DFT results

TiZrSiGe (space group Pmm2, orthorhombic), -3% uniaxial strain along [100] | WC | DOS near E_F (about ±0.2 eV) 0.527 states/eV per atom | average electron speed at the Fermi level 3.748 10⁵ m/s
Cd2AsF (space group R-3m, rhombohedral), at 10 GPa | GGA-PBE | DOS near E_F (about ±0.2 eV) 0.044 states/eV per atom
SnHf (space group Pm-3m, cubic) | WC | DOS near E_F (about ±0.2 eV) 1.306 states/eV per atom | average electron speed at the Fermi level 3.709 10⁵ m/s
NiFe3 (space group Pm-3m, cubic), on the lattice of Fe3Pd | GGA-PBEsol | DOS near E_F (about ±0.2 eV) 1.209 states/eV per atom | average electron speed at the Fermi level 2.835 10⁵ m/s | spin polarisation near the Fermi level -72.56 % | C11 95.79 GPa | C12 121.1 GPa | C44 38.82 GPa
NbZrHfSe6 (space group P3m1, trigonal) | vdW-DF2 | DOS near E_F (about ±0.2 eV) 0.334 states/eV per atom
Hf3Ru3BiAs2 (space group P3), +1.5% biaxial strain in the (0001) plane | GGA-PBE | DOS near E_F (about ±0.2 eV) 0.552 states/eV per atom
Dy2CF2 (space group P-3m1, trigonal) | GGA-PBEsol | DOS near E_F (about ±0.2 eV) 2.384 states/eV per atom | spin polarisation near the Fermi level -99.87 % | highest spin moment of any atom 4.781 Bohr magnetons
PtCu5 (space group Cmmm), +2% uniaxial strain along [001], other dimensions held | LDA | DOS near E_F (about ±0.2 eV) 0.318 states/eV per atom
GaPbAg4La2 (space group R-3m, rhombohedral), +5.4% shear strain between [1-100] and [0001] | AM05 | DOS near E_F (about ±0.2 eV) 0.276 states/eV per atom
Ta2CaBaO6 (space group P4/mmm, tetragonal), at 3 GPa | optB88-vdW | DOS near E_F (about ±0.2 eV) 0.244 states/eV per atom
VTiTe4, ultrathin sheet | GGA-PBE | DOS near E_F (about ±0.2 eV) 0.554 states/eV per atom | spin polarisation near the Fermi level 27.64 % | highest spin moment of any atom 1.217 Bohr magnetons
AlZrHf2 (space group Pmm2, orthorhombic), +1.6% biaxial strain in the (010) plane, other dimensions held | r²SCAN | DOS near E_F (about ±0.2 eV) 0.792 states/eV per atom | average electron speed at the Fermi level 2.862 10⁵ m/s
PbVCSn (space group P3m1, trigonal) | PW91 | DOS near E_F (about ±0.2 eV) 0.805 states/eV per atom | average electron speed at the Fermi level 2.400 10⁵ m/s | spin polarisation near the Fermi level 52.37 % | highest spin moment of any atom 1.399 Bohr magnetons
Cd3SSeTe (space group P3m1, trigonal) | WC | DOS near E_F (about ±0.2 eV) 0.208 states/eV per atom
CdI2-type platinum diselenide | GGA-PBE (remark: doubtful) | DOS near E_F (about ±0.2 eV) 0.220 states/eV per atom | average electron speed at the Fermi level 4.297 10⁵ m/s
CoFe2Mn (space group Pmmm, orthorhombic) | r²SCAN | DOS near E_F (about ±0.2 eV) 0.596 states/eV per atom | average electron speed at the Fermi level 3.861 10⁵ m/s | spin polarisation near the Fermi level -50.27 % | highest spin moment of any atom 3.328 Bohr magnetons
TiNbCN (space group R3m, rhombohedral) | SCAN | DOS near E_F (about ±0.2 eV) 0.324 states/eV per atom | average electron speed at the Fermi level 6.653 10⁵ m/s
TiHf3N4 (space group C2/m, monoclinic) | r²SCAN | DOS near E_F (about ±0.2 eV) 0.370 states/eV per atom
WHfS2Te2 (space group P-6m2), -3% biaxial strain in the (0001) plane, other dimensions held | vdW-DF-C09 | DOS near E_F (about ±0.2 eV) 0.534 states/eV per atom
Nb2SSe2Te (space group P3m1, trigonal), +1% biaxial strain in the (0001) plane | optB88-vdW | DOS near E_F (about ±0.2 eV) 1.033 states/eV per atom | elastic strain energy 2.500 meV per atom | average in-plane stress (σ_xx + σ_yy)/2 (tensile > 0) 1.623 GPa
NiPt5Ge3Si (space group Amm2, orthorhombic), -1% uniaxial strain along [100] | GGA-PBEsol | DOS near E_F (about ±0.2 eV) 0.414 states/eV per atom | elastic strain energy 0.975 meV per atom | uniaxial stress (+ tensile, − compressive) -2.115 GPa
Sn2FeMn5 (space group Amm2, orthorhombic) | GGA-PBE | DOS near E_F (about ±0.2 eV) 0.771 states/eV per atom | spin polarisation near the Fermi level 12.12 % | highest spin moment of any atom 1.646 Bohr magnetons
MoGeSi (space group I4mm, tetragonal), +4.5% uniaxial strain along [110] | rSCAN (remark: doubtful) | DOS near E_F (about ±0.2 eV) 0.092 states/eV per atom
Ni5Fe2 (space group C2/m, monoclinic), +4.5% biaxial strain in the (001) plane, other dimensions held | GGA-PBEsol | DOS near E_F (about ±0.2 eV) 1.169 states/eV per atom | spin polarisation near the Fermi level -70.46 % | highest spin moment of any atom 2.777 Bohr magnetons | elastic strain energy 57.09 meV per atom | average in-plane stress (σ_xx + σ_yy)/2 (tensile > 0) 17.20 GPa
CoMoNb (space group Ima2, orthorhombic) | r²SCAN | DOS near E_F (about ±0.2 eV) 1.003 states/eV per atom
NbSi3C4 (space group P3m1, trigonal) | r²SCAN | DOS near E_F (about ±0.2 eV) 0.297 states/eV per atom
antifluorite Mg2Sn (space group Fm-3m) | LDA+SOC | DOS near E_F (about ±0.2 eV) 0.103 states/eV per atom
NbTi (space group R-3m, rhombohedral), at 10 GPa | r²SCAN | DOS near E_F (about ±0.2 eV) 1.401 states/eV per atom | average electron speed at the Fermi level 4.433 10⁵ m/s
In (space group Fm-3m) | TPSS | DOS near E_F (about ±0.2 eV) 0.462 states/eV per atom | average electron speed at the Fermi level 14.50 10⁵ m/s | C11 43.26 GPa | C12 43.18 GPa | C44 13.43 GPa
BiInO2Te (space group I4mm) | r²SCAN | DOS near E_F (about ±0.2 eV) 0.169 states/eV per atom
Zr3CN (space group R3c, rhombohedral), +2% biaxial strain in the (10-10) plane, other dimensions held | GGA-PBEsol | DOS near E_F (about ±0.2 eV) 0.782 states/eV per atom
VScBr6 (space group P-31m, trigonal) | r²SCAN | DOS near E_F (about ±0.2 eV) 0.671 states/eV per atom | spin polarisation near the Fermi level 100 % | highest spin moment of any atom 1.865 Bohr magnetons